Within PET-OMat-S (machine-learned potential), a sheet of PtTe (R-3m) (1 layer) (remark: doubtful: it includes the strain energy of another functional's geometry) is found to have a formation energy of -0.3 eV per atom.

ordered Zr₀.₅Ti₀.₅O₂ (I4̄m2, tetragonal) was studied in SevenNet-l3i5 (machine-learned potential), where its formation energy equals -3.2 eV per atom. Measurements on ZrTiO4 (Pbcn) find a formation enthalpy of -2024.1 kJ/mol (298 K).

MoSiC₂ (P6₃mc, hexagonal) was studied in DFT-PBEsol, where its formation energy equals 0.3 eV per atom.

Within DFT-PBEsol, Sn2Ge3Se2Te2S (Cm) is found to have a formation energy of -0.2 eV per atom.

A two-dimensional crystal of monoclinic GaTe (C2/m, monoclinic) (thickness 1 layer) was studied in PET-OMAD-S+D3(BJ) (machine-learned potential), where its formation energy equals -0.1 eV per atom.

HfTi₂ (C2/m, monoclinic) was studied in PET-OMat-S (machine-learned potential), where its formation energy equals 0.0 eV per atom.

Pd₂IrNiSi₈ (P2/m, monoclinic) was studied in PET-OMat-S (machine-learned potential) (remark: doubtful: it relaxed to a cell whose proportions differ from the given one's by over 8%), where its formation energy equals -0.3 eV per atom.

Within DFT (LDA), ScInO₃ (R3c, rhombohedral) is found to have a formation energy of -2.9 eV per atom.

Within MACE-MPA-0 (machine-learned potential), ordered Ta₀.₅Nb₀.₅C (P6̄m2, hexagonal) is found to have a formation energy of -0.5 eV per atom.

Within DFT-PBE, ordered Ge₀.₅Sn₂Si₀.₅N₄ (Pm, monoclinic) is found to have a formation energy of 0.1 eV per atom.

Within rev-vdW-DF2, Mg₃ICl₅ (P31m, trigonal) is found to have a formation energy of -1.9 eV per atom.

Ca₄Li₇Al (P2/m, monoclinic) was studied in DFT-PBEsol, where its formation energy equals -0.1 eV per atom.